DFT results

At the r2SCAN+rVV10 level, trimethylaluminium adsorbed on a full inhibitor layer of aniline (bound by aniline → C6H6N* + ½ H2; 2.0 per nm²), less one molecule per cell, on clean W(110) (slab cell with a surface area of 1.48 nm²) shows a shortest distance from the molecule's Al to the surface's W of 2.67 Å and a height of the precursor's Al above the undisturbed layer's top heavy atom of -0.2 Å.